Simulation summary

Q: What does r²SCAN give for polar o-HfO2 with 6.25% of the cations replaced by Lu and 1.56% of the O sites left vacant as compensation (uniform switching through the tetragonal structure, (001) film, ε_biax = 0%, one quasirandom Hf30Lu2O63 cell) (remark: not checked against measurements)?
A: The ferroelectric switching barrier is 70.7 meV per formula unit, the energy of the polarization-reversed state with respect to the starting state, for a fixed dopant arrangement is 11.6 meV per formula unit and the Ps = ΔP/2 along the c axis is 48.0 μC/cm2.

Task: estimate the RPBE + harmonic transition-state theory on rescaled rev-vdW-DF2 geometries and vibrations result for B in-diffusion at Si-terminated PtSi(011) (axes b < a < c, 1.3 B atoms/nm², from its most stable site on the surface to that up to 2.37 Å deep) (remark: not checked against measurements; metastable, as a structure with a displaced host atom lies lower; a lower route may have been missed; a lower minimum on the outer side makes the barrier from there higher; the saddle leads to a state with a displaced host atom).
Answer: base-10 logarithm of the rate constant in s⁻¹ at 200 °C 0.1, base-10 logarithm of the rate constant in s⁻¹ at 300 °C 2.4 and base-10 logarithm of the rate constant in s⁻¹ at 400 °C 4.0

Task: estimate the PBE0-D3(BJ)//ωB97X-D3(BJ) result for gaseous TaCl2(OH) (name: dichloro(hydroxo)tantalum) (remark: not checked against measurements; a ground state's spin is unsure).
Answer: adiabatic EA with rearrangement of the anion 0.92 eV

Q: What does rev-vdW-DF2 give for the dissociation of adsorbed HCOOH to adsorbed HCOO and H on Rh(111) with 1.3 preadsorbed acetylacetonate ligands per nm² (1.57 nm² cell, acac: acetylacetonate) (remark: this method missed its lab check on clean surfaces' barriers)?
A: The transition-state energy relative to the adsorbed reactant is 0.42 eV and the reverse activation barrier from the separately adsorbed products is 1.08 eV.

Q: What does LAK on r2SCAN geometries give for a Zn atom (bonded to 4 O; 3.69 Å from the defect) at an O vacancy (charge 0; the missing O was bonded to 1 In and 2 Zn; nearest metals In at 1.2 Å, Zn at 1.8 Å, Zn at 1.8 Å, In at 3.4 Å and Zn at 3.5 Å) in amorphous indium zinc oxide with an atomic In:Zn ratio of 1:1 (remark: such values missed their lab check; a learned potential made the glass)?
A: The nuclear quadrupole coupling constant C_Q of ⁶⁷Zn is 17.6 MHz.

Task: estimate the optB88-vdW//rev-vdW-DF2 result for the reaction (EtCp)* → cyclo[C(CH2CH2)CHCHCHCH]* + H* on Al/Ru-terminated RuAl(110) (remark: the same calculation in rev-vdW-DF2 missed its lab check).
Answer: transition-state energy relative to the adsorbed reactant 0.60 eV

Task: estimate the TASK result for a vacant O site with NH introduced, near the interface of amorphous HfO2 on amorphous InGa3Zn2O8 (0.2 Å into the a-HfO2 from interface 1) (remark: one site in one model; the glass itself may hold the carrier; the passivant doesn't stay bonded at the defect; includes a wider rearrangement of the stack; the same calculation in HSE06 missed its lab check).
Answer: (+5/+4) charge transition level above the VBM of amorphous InGa3Zn2O8 0.94 eV and (+4/0) charge transition level above the VBM of amorphous InGa3Zn2O8 1.95 eV

Q: What does r2SCAN+rVV10 give for a 2-atom Co cluster on Si(111), with one CH3 on each top Si atom (lowest form found, unreacted with the surface) (remark: this method missed its lab check; may include a change of the surface itself; an atom lies within the surface; the lowest form lies wholly beneath the top layer; includes the cost of raising sunken adatoms to the surface; a much lower form may have been missed; the flat form isn't level)?
A: The energy gain per atom on clustering of isolated adatoms (positive if clustering is favorable) is 0.17 eV and the E_(N−1) + E1 − EN (adsorbed clusters and isolated adatom) is 0.35 eV.

Task: estimate the r²SCAN result for an O atom (bonded to 3 In; 3.55 Å from the defect) at interstitial H (charge +1; as a hydroxyl; nearest metals Zn at 2.5 Å, In at 2.8 Å, In at 2.9 Å, In at 3.0 Å and In at 3.0 Å) in amorphous oxide with a metal composition of In:Ga:Zn = 10:1:1 (remark: not checked against measurements; a learned potential made the glass; the structure isn't a minimum in HSE06; includes a lasting rearrangement of the glass; without the cell's charged background, about 0.2 eV higher per unit of positive charge; with the core hole its sign may differ).
Answer: O 1s BE shift (initial state only) vs. mean O BE of the defect-free film -0.18 eV and initial-state ΔBE(O 1s) vs. the same atom without the defect 0.05 eV

Q: What does r2SCAN+rVV10//rev-vdW-DF2 give for the reaction AlCpCl2* → AlCpCl* + Cl* on Al/Cu-terminated θ-CuAl2(101) (remark: this method puts whole depositions too far uphill)?
A: The reaction energy with each species adsorbed separately is 0.04 eV.

Q: What does rev-vdW-DF2//r2SCAN+rVV10 give for the etch step (*N)2SiF2 + HF(g) + HF(g) → (*N)SiF3 + *NH + HF(g) (HF breaking the Si-N back bond, with a second HF as the proton's relay; once the site has reacted with 1 HF) on β-Si3N4(10-10) with surface group densities of 4.5 nm⁻² for NH2 and 4.5 nm⁻² for NH (1.32 nm² supercell) (remark: not checked against measurements)?
A: The ΔE_rxn with reactants and products at infinite separation is -0.92 eV, the ΔE_rxn from isolated reactants to adsorbed products (before desorption) is -1.43 eV and the desorption energy E_des of the volatile product is 0.51 eV.

Task: estimate the rev-vdW-DF2//r2SCAN+rVV10 result for the reaction AlCl3 → AlCl2* + Cl* (dissociative adsorption) on bare m-HfO2(-111) (1.31 nm² surface cell) (remark: not checked against measurements).
Answer: adsorption energy E_ads of the reactant (negative = exothermic) -3.23 eV and ΔE_rxn (separated reactants → product) -3.17 eV